Relaxed structures from a DFT study of Mn on In's site in InP (F-43m)

They can include metastable forms and reference structures, such as a clean host or a free molecule. Learned potentials proposed many of the starting structures, and made any amorphous part.

A periodic cell (In127MnP128, charge -1, net moment 5 μB), relaxed in r2SCAN:
256
Lattice="-11.8135 11.8135 11.8135 11.8135 -11.8135 11.8135 11.8135 11.8135 -11.8135" pbc="T T T"
In 11.843 8.893 -8.892
In 8.892 11.843 -8.892
P 7.385 7.386 -7.385
P 13.285 7.389 -7.389
P 10.338 10.339 -7.396
P 7.388 13.286 -7.389
In 5.909 5.91 -5.909
In 11.816 5.912 -5.912
In 8.868 8.869 -5.919
In 5.911 11.816 -5.912
P 7.382 4.43 -4.43
P 13.288 4.431 -4.431
P 4.429 7.383 -4.43
P 10.335 7.385 -4.433
P 7.385 10.336 -4.433
P 4.43 13.289 -4.431
In 5.899 2.954 -2.954
In 11.813 2.953 -2.953
In 2.954 5.9 -2.954
In 8.86 5.909 -2.956
In 14.769 5.905 -2.953
In 5.908 8.861 -2.956
In 11.814 8.861 -2.958
In 2.953 11.814 -2.954
In 8.861 11.815 -2.958
In 5.904 14.769 -2.953
In 17.732 2.945 -2.944
In 2.944 17.732 -2.945
P 7.378 1.476 -1.476
P 13.29 1.476 -1.476
P 19.21 1.475 -1.474
P 4.424 4.425 -1.472
P 10.335 4.43 -1.477
P 16.245 4.428 -1.477
P 1.476 7.379 -1.476
P 7.382 7.383 -1.476
P 13.289 7.383 -1.477
P 4.43 10.336 -1.477
P 10.336 10.337 -1.478
P 1.476 13.291 -1.476
P 7.383 13.29 -1.478
P 4.428 16.246 -1.477
P 1.475 19.21 -1.474
P 1.419 1.42 -1.418
Mn 0.001 0.001 0.001
In 5.891 0 0.001
In 11.812 0 0
In 17.735 0 0.001
In 2.921 2.922 -0.028
In 8.855 2.952 -0.001
In 14.77 2.952 0.002
In 0 5.891 0.001
In 5.901 5.902 -0.002
In 11.812 5.907 0
In 2.952 8.856 -0.001
In 8.859 8.86 -0.001
In -0.001 11.813 0
In 5.906 11.813 0
In 2.952 14.771 0.002
In 0 17.736 0.001
P 1.419 -1.419 1.42
P -1.419 1.42 1.42
P 7.378 -1.476 1.477
P 13.29 -1.477 1.477
P 19.21 -1.474 1.475
P 4.417 1.475 1.476
P 10.334 1.477 1.477
P 16.247 1.476 1.476
P 1.475 4.418 1.476
P 7.38 4.429 1.478
P 13.29 4.43 1.477
P -1.476 7.379 1.476
P 4.428 7.381 1.478
P 10.336 7.384 1.478
P 1.476 10.335 1.477
P 7.383 10.337 1.478
P -1.477 13.291 1.477
P 4.43 13.291 1.477
P 1.475 16.248 1.477
P -1.475 19.21 1.475
In 17.732 -2.945 2.945
In 2.921 -0.029 2.922
In -0.029 2.922 2.922
In 5.894 2.945 2.946
In 2.945 5.895 2.946
In -2.945 17.732 2.945
In 5.899 -2.954 2.955
In 11.813 -2.954 2.954
In 8.855 -0.002 2.953
In 14.77 0.002 2.953
In 11.811 2.954 2.954
In 17.727 2.954 2.954
In -2.954 5.9 2.954
In 8.857 5.905 2.954
In 14.765 5.908 2.956
In -0.002 8.856 2.953
In 5.905 8.858 2.954
In 11.811 8.861 2.958
In -2.955 11.814 2.954
In 2.953 11.813 2.954
In 8.861 11.812 2.958
In 0.001 14.771 2.953
In 5.908 14.766 2.957
In 2.953 17.727 2.955
P 7.382 -4.43 4.431
P 13.289 -4.431 4.431
P 4.424 -1.472 4.425
P 10.335 -1.477 4.431
P 16.246 -1.477 4.428
P 1.475 1.476 4.418
P 7.38 1.478 4.429
P 13.29 1.477 4.43
P -1.473 4.425 4.425
P 4.428 4.429 4.429
P 10.337 4.431 4.432
P 16.243 4.43 4.43
P -4.431 7.382 4.43
P 1.477 7.381 4.429
P 7.384 7.384 4.432
P 13.29 7.385 4.433
P -1.478 10.336 4.43
P 4.431 10.338 4.432
P 10.337 10.338 4.435
P -4.432 13.289 4.431
P 1.476 13.291 4.431
P 7.385 13.291 4.434
P -1.478 16.246 4.429
P 4.429 16.244 4.431
In 5.909 -5.91 5.91
In 11.816 -5.912 5.913
In 2.953 -2.954 5.9
In 8.859 -2.956 5.909
In 14.769 -2.953 5.905
In 0 0 5.892
In 5.901 -0.003 5.902
In 11.813 0 5.907
In 2.945 2.946 5.895
In -2.954 2.954 5.9
In 8.857 2.953 5.906
In 14.766 2.956 5.908
In -5.911 5.909 5.909
In -0.003 5.902 5.902
In 5.904 5.905 5.905
In 11.81 5.912 5.913
In -2.957 8.86 5.909
In 2.953 8.858 5.906
In 8.86 8.86 5.915
In -5.913 11.816 5.912
In -0.001 11.813 5.907
In 5.912 11.811 5.913
In -2.954 14.769 5.905
In 2.955 14.766 5.909
P 7.385 -7.386 7.386
P 13.285 -7.389 7.389
P 4.429 -4.43 7.383
P 10.335 -4.433 7.386
P 1.476 -1.476 7.379
P 7.382 -1.476 7.383
P 13.29 -1.478 7.384
P -1.476 1.476 7.379
P 4.428 1.478 7.381
P 10.336 1.477 7.384
P -4.431 4.43 7.383
P 1.477 4.429 7.381
P 7.384 4.432 7.384
P 13.29 4.433 7.386
P -7.386 7.385 7.385
P -1.477 7.382 7.382
P 4.431 7.384 7.385
P 10.341 7.39 7.39
P -4.434 10.336 7.385
P 1.477 10.336 7.384
P 7.389 10.342 7.39
P -7.39 13.286 7.389
P -1.479 13.29 7.384
P 4.432 13.291 7.386
In 11.843 -8.892 8.893
In 8.868 -5.919 8.869
In 5.908 -2.956 8.861
In 11.814 -2.958 8.861
In 2.952 -0.001 8.856
In 8.859 -0.001 8.861
In -0.002 2.953 8.856
In 5.905 2.954 8.858
In 11.811 2.957 8.862
In -2.957 5.908 8.86
In 2.953 5.905 8.858
In 8.86 5.914 8.861
In -5.92 8.868 8.869
In -0.002 8.86 8.86
In 5.914 8.86 8.861
In 11.784 8.893 8.893
In -8.893 11.843 8.893
In -2.959 11.815 8.861
In 2.957 11.812 8.862
In 8.893 11.784 8.893
P 10.338 -7.396 10.339
P 7.384 -4.433 10.336
P 4.429 -1.477 10.336
P 10.336 -1.478 10.337
P 1.476 1.477 10.336
P 7.383 1.478 10.337
P -1.478 4.43 10.336
P 4.431 4.432 10.338
P 10.337 4.435 10.338
P -4.434 7.385 10.336
P 1.477 7.384 10.337
P 7.389 7.39 10.342
P -7.397 10.338 10.339
P -1.479 10.337 10.337
P 4.434 10.338 10.338
P 10.395 10.395 10.396
In 8.892 -8.892 11.844
In 5.911 -5.912 11.817
In 2.953 -2.954 11.814
In 8.86 -2.958 11.815
In -0.001 0 11.813
In 5.906 0 11.814
In -2.954 2.954 11.814
In 2.953 2.954 11.813
In 8.861 2.958 11.812
In -5.913 5.912 11.817
In -0.001 5.907 11.814
In 5.912 5.913 11.811
In -8.893 8.892 11.843
In -2.959 8.861 11.815
In 2.957 8.861 11.812
In 8.893 8.893 11.785
P 7.388 -7.389 13.286
P 4.43 -4.431 13.29
P 1.476 -1.476 13.291
P 7.383 -1.478 13.291
P -1.477 1.477 13.292
P 4.429 1.477 13.291
P -4.432 4.431 13.29
P 1.476 4.43 13.291
P 7.385 4.433 13.291
P -7.39 7.389 13.286
P -1.479 7.383 13.291
P 4.432 7.385 13.291
In 5.904 -2.954 14.77
In 2.952 0.002 14.771
In 0.001 2.953 14.772
In 5.908 2.956 14.767
In -2.954 5.905 14.77
In 2.956 5.909 14.767
P 4.427 -1.478 16.246
P 1.476 1.476 16.248
P -1.478 4.428 16.247
P 4.429 4.43 16.245
In 2.944 -2.945 17.733
In 0 0 17.736
In -2.945 2.945 17.733
In 2.954 2.954 17.728
P 1.475 -1.475 19.21
P -1.475 1.475 19.211
